DFT results

With r2SCAN, we obtain for Ar_{i} in MgSe8Zn7 [F-43m] (ordered alloy) a d_min(Ar–Mg), q = 0 of 2.48 angstrom.